Calculations on the reaction O-Fe(C5H5)* + H2 → O-FeH* + CpH (co-reactant's ligand exchange; following O-H* + FeCp2 → O-Fe(C5H5)* + CpH; the grafted Fe is bonded to one O and one OH of the surface) on low-cristobalite SiO2(101) with 4.9 single silanol groups per square nanometre (lateral cell area of 1.63 nm²) with r²SCAN+rVV10 (remark: not checked against measurements) yield an E_ads before reaction (negative = bound) of -0.06 eV, an E_rxn (separated products vs. separated reactants) of 1.32 eV, a reaction energy excluding product desorption (separated reactants to adsorbed products) of 0.24 eV and a desorption energy of the gaseous product of 1.09 eV.
Calculations on the reaction Si-H* + CoCp(CO)2 → Si-Co(CO)2* + CpH (ligand exchange on a hydrogen-ended surface) on Si(100)-(2×1):H, one H per surface dimer atom (lateral cell area of 1.18 nm²) with HSE06-D3(BJ)//r²SCAN+rVV10 (remark: not checked against measurements) yield an E_ads before reaction (negative = bound) of -0.50 eV, an E_rxn (separated products vs. separated reactants) of 0.44 eV, a reaction energy excluding product desorption (separated reactants to adsorbed products) of -0.62 eV and a desorption energy of the gaseous product of 1.06 eV.
With HSE06-D3(BJ)//r²SCAN+rVV10, we obtain for the reaction O-H* + Si2Cl6 → O-Si(SiCl3)Cl2* + HCl (first ligand exchange; SiCl3 = trichlorosilyl) on hydroxylated bixbyite Y2O3(111), with 3.1 bridging OH per nm² (1.94 nm² cell) (remark: not checked against measurements) an E_ads before reaction (negative = bound) of -3.13 eV and a reaction energy from separated reactants to separated products, best site found of -1.65 eV.
Calculations on the etch step (*C)2(*CF)CF + HF(g) → (*C)(*CF)CF2 + *CH (HF breaking the C-C back bond) on diamond(100)-(2×1), with one F on each dimer atom (1.01 nm² cell) with rev-vdW-DF2//r²SCAN+rVV10 (remark: not checked against measurements) yield an adsorption energy E_ads before reaction (negative = exothermic) of -0.07 eV and a relative energy of the product (separated reactants = 0) of 4.68 eV.
Calculations on the reaction H2O(g) + Cl* → OH* + HCl(g) (exchange with a surface group; the molecule's H atom bonds to the surface group's Cl atom, and the rest of the molecule stays on the surface) at a surface Ga atom on H/GaN(0001), with the reaction site excluded from the H coverage (fractional H surface coverage 0.75, Ga-H at a neighbouring site, slab supercell with 1.05 nm² surface area per side) with ωB97M-V//r²SCAN+rVV10 (remark: not checked against measurements) yield an E_ads before reaction (negative = bound) of -1.61 eV and an E_rxn (separated products vs. separated reactants) of 0.87 eV.
With HSE06-D3(BJ)//r²SCAN+rVV10 with a ωB97M-V cluster correction, we obtain for the reaction N-H* + Ge(OMe)4 → N-Ge(OMe)3* + MeOH (first ligand exchange) on β-Si3N4(0001) functionalized with 6.0 NH2 and 6.0 NH per square nanometer (lateral cell size 1.50 nm²) (remark: not checked against measurements) an adsorption energy E_ads of the reactant (negative = exothermic) of -0.82 eV, an energy of reaction ΔE_r (reactants and products both separated) of -0.50 eV, an energy change on going from infinitely separated reactants to surface-bound products, before any desorb of -0.77 eV and a desorption energy of the gas-phase product of 0.27 eV.
Calculations on the etch step (*Ge)SiF3 + HCl(g) → *GeH + SiClF3(g) (HCl breaking the last Si-Ge back bond) on Ge(111) surface with each topmost Ge atom bonded to one H atom (1.25 nm² slab model) with HSE06-D3(BJ)//r²SCAN+rVV10 (remark: not checked against measurements) yield an adsorption energy E_ads before reaction (negative = exothermic) of -0.22 eV, an energy of reaction for infinitely separated reactants and products of -0.40 eV, a final-state energy relative to the separated reactants (products still adsorbed) of -0.65 eV and a desorption energy of the gas-phase product of 0.26 eV.
With RPBE//r²SCAN+rVV10, we obtain for the ligand transfer Cl* + Si(CH3)3(NMe2) → NMe2* + SiCl(CH3)3, which hands NMe2 to a top Hf atom (originally bonded to 4 O and 3 Cl) on chlorine-terminated m-HfO2(-111) with a Cl surface density of 9.2 nm⁻² (A = 1.31 nm² per surface cell) (remark: not checked against measurements; includes the strain of a crowded layer) an E_ads before reaction (negative = bound) of 0.29 eV and a reaction energy with the surface in its lowest-energy configuration found, separated reactants to separated products of 0.77 eV.